* gallium nitride, vacancy-vacancy pair (VGa–VN), charge -1, spin 1/2, about C1 symmetry, nucleus: Ga with 4 N at 1.95 Å, 3.49 Å from the atom with the most spin: DD-PBE0 on HSE06 geometries ⁶⁹Ga quadrupole coupling constant 1.68 MHz, Voronoi spin population of the atom -0.001 electrons